Formula, Space group, Method, Result
InGa, "Pmmm, #47", r²SCAN, resistivity times mean free path along worst axis 7.04 ×10⁻¹⁶ Ω m²
Mn3O2F4, "C2, #5", r²SCAN+U, states at the Fermi level 0.16 per eV per atom
TlNb2PS10, Pc, r²SCAN+rVV10, elastic constant (C46) -0.4 GPa
Sr2PdCuP2, "P-6m2, #187", r²SCAN, interband ε2 (3 eV) 8.8; interband ε2 (5 eV) 6.0